Simulation summary

| formula | space group | system | theory | remark | result |
|---|---|---|---|---|---|
| bare cubic TaN(100), distorted | - | etch step *NH + HCl(g) → Cl (on 1 Ta) + *NH-H (HCl splitting its H-Cl bond; once the site has reacted with 1 HCl), 1.54 nm² cell | transition-state theory on r²SCAN+rVV10 | not checked against measurements; a barrierless path may exist; the ideal slab's distortion is peculiar to this cell | common logarithm of the reaction frequency per free site in s⁻¹ at 25 °C, gas supplied at 1 Torr 5.0; common logarithm of the reaction frequency per free site in s⁻¹ at 250 °C, gas supplied at 1 Torr 4.1; common logarithm of the reaction frequency per free site in s⁻¹ at 600 °C, gas supplied at 1 Torr 3.7; log10 of the rate constant (s⁻¹) from the adsorbed state at 25 °C 8.5; log10 of the rate constant (s⁻¹) from the adsorbed state at 250 °C 9.9; log10 of the rate constant (s⁻¹) from the adsorbed state at 600 °C 10.6 |
| monoclinic (P21/c) Hf0.5Zr0.5O2 with Y on 6.25% of the cation sites and compensating vacancies on 1.56% of the O sites | - | clamped to the polar phase's (001) plane at 0% biaxial strain, in its own lowest orientation, one quasi-random Hf15Zr15Y2O63 cell | HSE06 on r²SCAN+rVV10 geometries | not checked against measurements | computed VBM–CBM gap (counting any defect levels) 5.30 eV |
| gaseous AlMe2(OAc) | - | name: (acetato)dimethylaluminium | ωB97M-V//ωB97X-D3(BJ) | the ion is at best metastable | rms radius of the added electron's orbital at the anion equilibrium geometry 1.8 Å |
| aqueous cleavage of the Ge-S bond of Ge(OH)3-SGeH3 (a cluster model of sulfur-passivated germanium) by H2O2 (keeping its O-O bond) | - | 3 further explicit waters, etchant at 1 mol/L, associative path | ωB97M-V/C-PCM//B3LYP-D4 | this method missed its lab check | Gibbs energy of activation at 25 °C taken as the largest increase from the reactants or any preceding minimum 97.5 kJ/mol; lg(k/s⁻¹) per bond from Eyring theory at 25 °C and c(etchant) = 1 mol/L -4.3 |
| 6R-CaSi2 | R-3m | - | r²SCAN + Boltzmann transport | this method missed its lab check | ρ_ph along the a axis at 373 K 35.4 μΩ cm; ρ_ph along the c axis at 373 K 37.7 μΩ cm; orientationally averaged phonon-limited resistivity at 373 K 36.2 μΩ cm |
| BH2OH(a) → BH2(a) + OH(a) on the molybdenum (110) surface | - | - | harmonic transition-state theory on RPBE//rev-vdW-DF2 | - | decadic logarithm of the forward rate coefficient in s⁻¹ at 200 °C 5.6; decadic logarithm of the forward rate coefficient in s⁻¹ at 300 °C 7.0; decadic logarithm of the forward rate coefficient in s⁻¹ at 400 °C 8.0; log₁₀(k_−1/s⁻¹), reverse step, per site with θ = 1 for each reacting adsorbate, T = 300 °C 4.4; log10 of the reaction probability per gas-surface collision at 300 °C 0.0 |
| reconstructed fluorinated rutile TiO2(110) surface with terminal and bridging F, after adsorption of 3.5 HF/nm² | - | removal of one surface atom as TiF4(g), 1.15 nm² cell | HSE06//r²SCAN+rVV10 | not checked against measurements; a rebuilt layer, which a real surface needn't reach; an upper bound; sensitive to the slab's thickness | ΔE_removal at the most favorable site found, with any ligands drawn from the surface 0.83 eV |
| neutral Ni atom interacting with a neutral Kr atom in vacuum | - | lowest electronic state found, head-on collision, by centre-of-mass energy | scalar-relativistic MP2 | not checked against measurements | distance of closest approach r_0 at E = 30 eV 1.253 Å; distance of closest approach r_0 at E = 100 eV 1.006 Å; distance of closest approach r_0 at E = 300 eV 0.799 Å; distance of closest approach r_0 at E = 1000 eV 0.582 Å; distance of closest approach r_0 at E = 3000 eV 0.4042 Å |